Computed values

Hf2 S4 Te2 Zr1 (P3m1) by r2SCAN+D3(BJ) → computed bandgap 0.00 eV